Simulation summary

1. MoP (space group I41md), (110) surface, 6.8 Å film: r²SCAN+SOC work function 4.33 eV
2. trigonal Al3 La3 Pd1 Si2 (space group P31m), neutral silicon-on-aluminum antisite, 27-atom supercell, referenced to the pure elements: DFT-r2SCAN defect formation energy 0.19 eV
3. monoclinic Ag1 Ga2 La2 (space group C2/m), neutral gallium-on-silver antisite, 30-atom supercell, referenced to the pure elements: DFT-PBEsol defect formation energy -0.63 eV
4. trigonal Sb1 Se2 (space group P-3m1): vdW-DF2 (remark: doubtful: it relaxed to a cell whose proportions differ from the given one's by over 8%) calculated E$_{g}$ 0.00 eV
5. Fe3Pt2Ni (space group C2/m): PET-OMat-S (machine-learned potential) bulk elastic modulus 180 GPa
6. monoclinic Nb1 S2 Se2 W1 (space group Cm), sulfur-site phosphorus (site 3 of 4), 1/8 substitution: r²SCAN+D3(BJ) N(E) within ~0.4 eV of E$_{F}$ 0.406 states/eV per atom
7. orthorhombic Hf1 Pt1 Si2(010) surface (space group Pmn2$_{1}$), 17.1 Å thick: DFT-r2SCAN mean nearest-neighbor separation 2.525 angstrom, film thickness t from the outermost nuclear positions 16.13 angstrom, minimum atomic pair distance r$_{min}$ 2.350 angstrom
8. monoclinic Ag3 Cd1 Pt1 (space group Cm): RPA@r²SCAN enthalpy of formation -0.11 eV/atom
9. tetragonal C1 Hf1 N3 Zr3(110) surface (space group P4mm), 4.6 Å thick: HISS N(E) within ~0.2 eV of E$_{F}$ 0.325 states/eV per atom
10. tetragonal Cl5 Cs2 Ni1 (space group I4mm): DFT-HSE06 maximum local spin moment 0.830 μ_B
11. PbBiAsO5 (space group P-1): DD-r²SCANH+SOC calculated E$_{g}$ 5.02 eV
12. orthorhombic Ca2 Ga4 In1 Pt3 (space group C222), gallium-site zinc (site 1 of 3), 1/12 substitution: r²SCAN+SOC (remark: doubtful: it includes the strain energy of another functional's geometry) substitutional energy 0.39 eV